Calculated properties

Compound  Symmetry  System  Functional  Remark  Result
MgIn2Po4  I-4  Cd atom occupying a Mg lattice site (CdMg), sublattice concentration 1/5  DD-RSH-CAM  -  calculated max. energy gap near E_F 0.928 eV; calculated highest occupied to lowest unoccupied eigenvalue gap 0.928 eV
CoCu  P3m1  -  PBEsol+DMFT  -  maximum PM-phase persistent d-shell moment 0.739 μ_B; max. d-shell μ_inst 1.593 μ_B
Mg2Ge2PSb2As  C2  -  PET-OMat-S (machine-learned potential)  -  cell volume per atom 27.9 Å3/atom
Fe3Pd13  Amm2  Ag atom occupying a Pd lattice site (AgPd) (site 3 of 7), sublattice concentration 1/26  HSE06 hybrid DFT  doubtful  total magnetization of the cell 27.91 μ_B
Ga3PAs2  C2221  (110) surface plane, 15.9-Å-thick slab  HSE06 hybrid DFT  -  surface energy γ 1.11 J/m^2
RbNaTeBr6  P312  (11-20) surface plane, 14.7-Å-thick slab  rMS-RPBEl  -  VBM depth below vacuum 6.01 eV
RbCrI3  C2/m  (100) surface plane, 13.6-Å-thick slab  r²SCAN+rVV10  -  net magnetization 0.80 Bohr magnetons per atom
V3TeSe  Cmcm  -  r²SCAN+D3(BJ)  -  crystal density 6.683 g/cm³; mean distance to the closest neighbouring atom 2.574 Å; length of lattice vector a 4.519 Å; unit-cell edge length b 17.41 Å; unit-cell edge length c 4.541 Å; mean separation ⟨d⟩ between tellurium and its 5 closest neighbors 2.761 Å
Pt3B2  R-3c  C atom occupying a B lattice site (CB), sublattice concentration 1/16  r²SCAN+rVV10+SOC  -  energy of substitution 3.03 eV
IrPt2Al3  I4/mmm  neutral antisite Ir on the Pt sublattice (IrPt) (next to 8 Al and 4 Ir), 24-atom supercell, elemental reference states  rev-vdW-DF2  doubtful: it includes the strain energy of another functional's geometry  E_f 0.14 eV
C15 NbCo2  Fd-3m  Pb substituting for Nb, 1 in 8  OFR2  -  density of states within about 0.4 eV of the Fermi energy 1.435 states/eV per atom
Cu3NiAl6  Amm2  -  EAM (force field)  doubtful: it relaxed to a cell whose proportions differ from the given one's by over 8%  bulk elastic modulus 100 GPa
Ti3SnH  Pm-3m  -  PBEsol+DMFT  -  maximum PM-phase persistent d-shell moment 0.311 μ_B; max. d-shell μ_inst 1.657 μ_B
CaLa4Zn5  P4/mmm  -  MACE-MPA-0 (machine-learned potential)  -  Hill shear modulus 21.71 GPa; VRH Young's modulus 54.92 GPa; c11 57.98 GPa; c12 29.03 GPa; c13 29.04 GPa; c33 60.39 GPa
TiRhPdGa  I-4m2  Sn substituting for Ga, 1 in 8  r2SCAN meta-GGA  -  density of states within about 0.4 eV of the Fermi energy 0.576 states/eV per atom
NiPtAl2O8  Pmmm  -  TPSS  -  cell volume per atom 9.6 Å3/atom
PdAu4Al  Amm2  (010) surface plane, 4.0-Å-thick slab  HISS+SOC  -  work function φ 4.90 eV
V6CrOsRu4  Immm  -  GGA-PBEsol  -  cell volume per atom 12.9 Å3/atom
TeAsI  P21/m  sheet, 3-layer-thick film  HISS+SOC  -  VBM depth below vacuum 5.88 eV
Al6AsSb5  C2  (100) surface plane, 12.9-Å-thick slab  TPSS  -  CBM depth below vacuum 4.18 eV
CaGeN  P4/nmm  neutral Ge monovacancy (VGe), 24-atom supercell, elemental reference states  GGA-PBEsol  -  E_f 1.94 eV
Y3IrNi2Al3  P-62m  -  DFT-LDA  -  density of states within about 0.4 eV of the Fermi energy 0.788 states/eV per atom
MgPtSn  P-62m  -  r²SCAN+rVV10  -  density of states within about 0.4 eV of the Fermi energy 0.337 states/eV per atom
RbGaSbH  P3m1  (11-20) surface plane, 10.9-Å-thick slab  HSE06 hybrid DFT  -  calculated smallest valence-to-conduction band gap at the same k-point 2.275 eV
MgHg3Se4  P-43m  I atom occupying a Se lattice site (ISe), sublattice concentration 1/16  GGA-PBEsol  -  energy of substitution 0.12 eV
BaCuSn2  Cmcm  (001) surface plane, 6.9-Å-thick slab  DFT-LDA  -  work function φ 3.82 eV
Cr31Sb  I-4m2  -  DFT-LDA  -  density of states within about 0.4 eV of the Fermi energy 0.886 states/eV per atom
TbNi2P2  I4/mmm  (100) surface plane, 7.7-Å-thick slab  GGA-PBEsol  -  mean distance to the closest neighbouring atom 2.326 Å; z_max − z_min of the slab's atomic positions 5.891 Å; shortest interatomic distance 2.171 Å
SbBO3  P-1  sheet, 2-layer-thick film  HSE06+D3(BJ)  -  calculated smallest valence-to-conduction band gap at the same k-point 4.922 eV
YTl2GaI6  R3  neutral antisite Y on the Tl sublattice (YTl) (site 1 of 2), 30-atom host supercell  GGA-PBEsol  -  total magnetization of the cell 2 μ_B; largest single-site spin moment (m_max) 0.397 μ_B
Hf3Zr2N5  I4/mmm  -  r2SCAN meta-GGA  -  density of states within about 0.4 eV of the Fermi energy 0.316 states/eV per atom
Sn5S6Se4  P3m1  neutral S monovacancy (VS) (site 2 of 6), 45-atom supercell, elemental reference states  HSE06+D3(BJ)  doubtful: it includes the strain energy of another functional's geometry  E_f 1.85 eV